Calculated properties

H-saturated 4H-SiC(000-1) (one H on each topmost C) after 8.1 H/nm² of adsorption, 0.98 nm² surface cell / r²SCAN+rVV10 (remark: a rebuilt layer, which a real surface needn't reach; from a provisional projection; on the hexagonally stacked one of this polytype's two terraces) / mean ICOHP of the intact Si–C back bonds before modification, for surface Si bonded to 1 H of the added atoms -7.27 eV / mean ICOHP of the intact Si–C back bonds after modification, for surface Si bonded to 1 added H -7.07 eV